DFT results

At the DFT-PBE level, BAlAsSb (Pm) shows a formation energy of 0.17 eV/atom.